When RuCp2 adsorbed on bare InP(110) (molecular adsorption, coverage 0.68 nm⁻²) is calculated with r2SCAN+rVV10, the net Bader charge on the adsorbate is 0.03 e and the vacuum level shift on adsorption is -0.61 eV. We ran LAK on SrNi12B6 [R-3m, #166] (geometry optimized at the r²SCAN level) and found that its product ρλ of resistivity and mean free path (constant mean free path, along a) is 14.2 ×10⁻¹⁶ Ω m², its product ρλ of resistivity and mean free path (constant mean free path, along c) is 14.1 ×10⁻¹⁶ Ω m² and its product ρλ of resistivity and mean free path (constant mean free path, from the conductivity's mean over directions) is 14.1 ×10⁻¹⁶ Ω m². When perovskite LaAlO3 ((001) film at -1% biaxial strain, space group I4/mcm, pseudocubic axes a ≤ b, single domain at 0 K and fixed strain) is calculated with DFT-LDA (remark: not checked against measurements), the mean static permittivity is 24.2, the static permittivity normal to the film is 25.7, the static permittivity along a is 23.5, the static permittivity along b is 23.5 and the static permittivity along c is 25.7. We ran HISS on oxygen interstitial close to the amorphous HfO2/amorphous InGaZnO4 interface (1.8 Å into the amorphous HfO2 from interface 1, bonded to 3 Hf at charge +2, bonded to 1 Ga + 2 Hf + 1 In at charge -2) (remark: one site in one model; a metastable level in HSE06; the defect moves or rebonds away from this site; the same calculation in HSE06 missed its lab check) and found that its transition level above valence band of amorphous InGaZnO4 (+1/0) is 1.83 eV. When a single Cr atom adsorbed on Co(0001) is calculated with transition-state theory on RPBE (remark: the same calculation in r2SCAN+rVV10 missed its lab check on barriers; functionals disagree on its spin; only a scale, as the barrier is under 3 kT), the rate per path of hopping in the easiest direction (100 °C) is 1.3e+11 s⁻¹, the rate per path of hopping in the easiest direction (250 °C) is 2.8e+11 s⁻¹ and the rate per path of hopping in the easiest direction (400 °C) is 4.4e+11 s⁻¹. We ran ωB97M-V//PBE0-D3(BJ) on the gas-phase reaction B(OEt)3 + HF → BF(OEt)2 + EtOH (remark: not checked against measurements; the barrier from the reactants' complex may be much higher) and found that its activation enthalpy at 298 K (one step, from separated reactants) is 64.6 kJ/mol, its Gibbs energy of activation at 298 K and 1 bar (one step, from separated reactants) is 107 kJ/mol, its Gibbs energy of activation at 500 K and 1 bar (one step, from separated reactants) is 137 kJ/mol and its Gibbs energy of activation at 700 K and 1 bar (one step, from separated reactants) is 166 kJ/mol. When Pt 4-atom cluster supported on TiN(111) with a complete NH layer occupying the next layer of N sites (lowest-energy structure found, unreacted with the surface) is calculated with RPBE (remark: the same calculation in r2SCAN+rVV10 missed its lab check; rests on an intact structure that is metastable against reacting with the surface; an idealized termination), the binding energy per atom against isolated adatoms (positive if bound) is 1.29 eV, the energy to detach one atom as an isolated adatom is 1.20 eV, the energy per atom relative to the bulk metal is 2.10 eV, the binding energy per atom against free atoms (positive if bound) is 2.73 eV and the energy to split into adsorbed clusters of 2 and 2 atoms is 1.83 eV. When cubic antiperovskite La3AlN (geometry optimized at the r²SCAN level) is calculated with r2SCAN+SOC + Boltzmann transport with a constant relaxation time (remark: the same calculation in r2SCAN missed its lab check on Hall coefficients for a constant mean free path; without dispersion, so weakly bound layers or chains may lie too far apart), the ordinary weak-field Hall coefficient at 295 K (negative if electron-like) is -3.25 ×10⁻¹⁰ m³/C. We ran r2SCAN-D4//ωB97X-D3(BJ) on dissociative electron capture by Ge(OH) in the gas phase to form Ge⁻ and OH (remark: not checked against measurements) and found that its thermochemical threshold energy at 0 K is 2.79 eV. When H2 adsorbed on amorphous Al2O3 with 7.2 OH per nm², carrying the product of MoF6 → MoF5* + F* (with one of the surface's O pulled off it and onto the Mo in the product's settled form, so that the unit has no bond to the surface) (1.11 nm² cell) is calculated with HSE06-D3(BJ)//r2SCAN+rVV10 (remark: not checked against measurements; one patch of a glass that a learned potential made; the precursor's own reaction is doubtful; the slab has a lower form), the molecular adsorption energy (negative if bound) is -0.12 eV. When HfI4 adsorbed on a full inhibitor layer of aniline (bound by aniline → C6H6N* + ½ H2; 2.0 per nm²), less one molecule per cell, on bare W(110) (1.48 nm² cell) is calculated with r2SCAN+rVV10 (remark: not checked against measurements), the molecular adsorption energy (negative if bound) is -4.62 eV. We ran optB88-vdW//rev-vdW-DF2 on the reaction W((CH3)3CN)(N(CH3)2)2* → W(N(CH3)2)2* + (CH3)3CN* on Si-terminated tetragonal WSi2(112) (remark: the same calculation in rev-vdW-DF2 missed its lab check) and found that its activation barrier from the adsorbed reactant is 1.18 eV. We ran PBE0-D3(BJ)//ωB97X-D3(BJ) on the gas-phase abstraction reaction of TiI4 with SiCl3 to give TiI3 and SiCl3I (remark: the same calculation in ωB97M-V missed its lab check on transition metals' reaction enthalpies) and found that its reaction enthalpy at 298 K is -71.2 kJ/mol. We ran HSE06 ΔSCF on r2SCAN+rVV10 geometries on an N atom (bonded to 2 C and Zr) of intact adsorbed Zr(NMe2)4 on clean surface of InGaZnO4 in the amorphous phase (adsorption density 0.86 nm⁻²) (remark: not checked against measurements; one small patch, and a learned potential made the glass; partly dissociated, with a bond stretched by over 18%) and found that its core-level N 1s binding-energy shift (relative to N bonded to 2 C and Zr in gaseous Zr(NMe2)4) is 0.86 eV. When the reaction SiHCl3(g) → SiCl3* + H* (dissociative adsorption) at the two atoms of one dimer (bare Si and bare Si) on otherwise H-covered Si(001)-2×1 (2.36 nm² cell) is calculated with transition-state theory on HSE06-D3(BJ)//r2SCAN+rVV10 with a ωB97M-V cluster correction (remark: r2SCAN+rVV10 missed its lab check on barriers), the log10 of the rate of crossing the barrier in s⁻¹ (from the gas at 1 Torr, per free site, 400 °C) is 1.1, the log10 of the rate of crossing the barrier in s⁻¹ (from the gas at 1 Torr, per free site, 600 °C) is 1.2, the log10 of the rate of crossing the barrier in s⁻¹ (from the gas at 1 Torr, per free site, 800 °C) is 1.3, the log10 of the rate of crossing the barrier in s⁻¹ (from the gas at 1 Torr, per free site, 1000 °C) is 1.4, the log10 of the rate constant of crossing the barrier in s⁻¹ (from the adsorbed state, 400 °C) is 8.8 and the log10 of the rate constant of crossing the barrier in s⁻¹ (from the adsorbed state, 600 °C) is 9.5. We ran LAK on r2SCAN geometries on Y-substituted ZnO (P63mc, Zn-site dopant fraction 6.25%, dopant concentration 2.6×10²¹ cm⁻³) (periodically repeated neutral dopants, lattice constants fixed at the undoped r2SCAN values, no SOC) (remark: the same calculation in HSE06 missed its lab check) and found that its calculated change in the band gap (undoped host with as many electrons in jellium) is -0.026 eV, its rise of the absorption edge (undoped host with as many electrons in jellium) is 1.948 eV, its optical effective mass (undoped host with as many electrons in jellium) is 0.579 m_e and its unscreened plasma energy (undoped host with as many electrons in jellium) is 2.51 eV.